Computed values

compound  space group  case  method  calculated band gap [eV]
PbCdTe2  Pmc21, #26  -  B3LYP  1.78
CaMgGa3  I-4m2, #119  with the lattice vectors of CaZnGa3  BEEF-vdW  0.00